Formula  Symmetry  Case  Theory  Mean density of states in a window of roughly ±0.4 eV centred on E<sub>F</sub> [states/eV per atom]
Sr2Ga3Al  P-6m2  neutral Al interstitial, 24-atom cell  r²SCAN  0.409
Y<sub>2</sub>ScNiCu<sub>2</sub>Al<sub>3</sub>  Amm2, no. 38  neutral Al interstitial, 36-atom cell  r²SCAN  0.571